Task: estimate the PBEsol result for Ca2AuGa3 (Cm, no. 8) (-2.4% uniaxial strain along [001], other dimensions held).
Answer: frequency of the lowest Γ-point optical mode (negative values denote imaginary frequencies) 77.94 1/cm